When Sr2Ni(SeO3)2Cl2 in P21/c, no. 14 is calculated with r2SCAN+U, the EFG Vzz (Sr) is -5.40 ×10²¹ V/m², the quadrupole asymmetry parameter for strontium is 0.79, the magnitude of the Sr quadrupole coupling constant is 39.8 MHz, the highest Sr NQR frequency is 6.29 MHz, the EFG Vzz (Ni) is 4.24 ×10²¹ V/m² and the quadrupole asymmetry parameter for nickel is 0.09.

We ran r2SCAN meta-GGA on TaRu5Ga4 in P4/mmm and found that its saturation magnetic polarisation Js is 0.025 T and its spin polarization P at the Fermi energy is -16 %.

When KLiCuI3 in P21/m is calculated with r2SCAN+rVV10, the shortest Cu–I distance is 2.59 Å, the shortest Li–I distance is 2.84 Å and the shortest K–I distance is 3.43 Å.

We ran r2SCAN meta-GGA on V5Mn4Ru in P4/mmm and found that its V 3d projected DOS at the Fermi level (states/eV per V atom) is 0.69, its Mn 3d projected DOS at the Fermi level (states/eV per Mn atom) is 0.34 and its Ru 4d projected DOS at the Fermi level (states/eV per Ru atom) is 0.54.

When MgNbFe4 in F-43m, no. 216 is calculated with r2SCAN meta-GGA, the 4d orbital population per Nb atom (occupied states) is 4.5, the band center ε_4d − EF of occupied Nb states is -2.44 eV, the 3d orbital population per Fe atom (occupied states) is 6.8 and the band center ε_3d − EF of occupied Fe states is -2.38 eV.

We ran r2SCAN+U on RbCrF4 in C2/c and found that its E_f is -3.11 eV/atom.

We ran r2SCAN meta-GGA on Y4RuPd2 in R-3m, no. 166 and found that its g(EF) is 0.51 per eV per atom.

When Zr5PtZn4 in P4/mmm, no. 123 is calculated with r2SCAN meta-GGA, the 4d orbital population per Zr atom (occupied states) is 3.4, the band center ε_4d − EF of occupied Zr states is -2.08 eV, the 5d orbital population per Pt atom (occupied states) is 8.9, the band center ε_5d − EF of occupied Pt states is -4.19 eV, the 3d orbital population per Zn atom (occupied states) is 9.9 and the band center ε_3d − EF of occupied Zn states is -7.44 eV.